{"compound": "niobium tantalum vanadium selenide (NbTa2VSe8)", "space_group": "No. 2", "method": "PET-OMat-S (machine-learned potential)", "remark": "not the ground state", "E_f [eV/atom]": -0.62}
{"compound": "hafnium zirconium selenide (HfZrSe4)", "space_group": "No. 12", "system": "ultrathin sheet, 2-layer stack", "method": "r2SCAN+rVV10", "electron affinity [eV]": 5.20}
{"compound": "yttrium scandate(010) surface", "space_group": "No. 11", "system": "5.6 Å thick layer", "method": "WC", "valence band maximum below the vacuum level [eV]": 4.22}
{"compound": "silver", "space_group": "No. 12", "system": "neutral vacancy (VAg) (site 1 of 2), cell size N_atoms = 27", "method": "DFT-PBEsol", "average DOS within approximately ±0.4 eV of the Fermi level [states/eV per atom]": 0.252}
{"compound": "wurtzite cadmium sulfide(10-10) surface", "system": "10.7 Å thick layer", "method": "SevenNet-l3i5+D3(BJ) (machine-learned potential)", "E_surf [J/m2]": 0.49}
{"compound": "zinc germanium nitride", "space_group": "No. 160", "system": "oxygen substitutional on nitrogen (ON) (next to 1 Ge and 3 Zn), -0.8% biaxial strain in the (0001) plane (indexed on the ordered cell), 1 in 14", "method": "PBE+D3", "remark": "doubtful: it includes the strain energy of another functional's geometry", "energy of substitution [eV]": -1.97}
{"compound": "In2AlGaO6", "space_group": "R3", "method": "DFT-PBE", "average volume per atom [Å³ per atom]": 11.2}
{"compound": "CuAlTe2", "space_group": "I-42d", "system": "(110) surface, 6.4 Å film", "method": "DFT-HSE06", "electron affinity [eV]": 4.90}
{"compound": "SnGeSi2O8", "space_group": "No. 6", "method": "PBEsol+D3(BJ)", "average volume per atom [Å³ per atom]": 9.3}
{"compound": "GeSi2N4", "space_group": "No. 74", "system": "oxygen substitutional on nitrogen (ON) (next to 1 Ge and 3 Si), site fraction 1/16", "method": "DFT-PBEsol", "energy of substitution [eV]": -0.81}
{"compound": "Hf5NbCN5", "space_group": "P3m1", "method": "DFT-PBE", "average DOS within approximately ±0.4 eV of the Fermi level [states/eV per atom]": 0.299}
{"compound": "hafnium zirconium nitride (Hf3ZrN4)", "space_group": "No. 139", "system": "neutral carbon at an interstitial site (C_{i}), cell size N_atoms = 32", "method": "DFT (LDA)", "average DOS within approximately ±0.4 eV of the Fermi level [states/eV per atom]": 0.287}
{"compound": "NbW2MoSe8", "space_group": "Pmm2", "system": "neutral W vacancy (site 1 of 2), 24-atom cell", "method": "PBE+D3(BJ)", "average DOS within approximately ±0.4 eV of the Fermi level [states/eV per atom]": 0.617}
{"compound": "Nb-W-Mo compound NbWMo", "space_group": "No. 156", "system": "neutral tungsten-on-niobium antisite (WNb), 27-atom supercell, elemental reference states", "method": "r2SCAN+D3(BJ)-ATM", "remark": "doubtful: it includes the strain energy of another functional's geometry", "ΔEf [eV]": 0.17}
{"compound": "ZnSnBr6", "system": "sheet", "method": "DFT-PBEsol", "electron affinity [eV]": 4.99}
{"compound": "platinum disulfide", "space_group": "No. 164", "system": "ultrathin sheet, 4-layer stack", "method": "DFT-HSE06", "valence band maximum below the vacuum level [eV]": 5.75}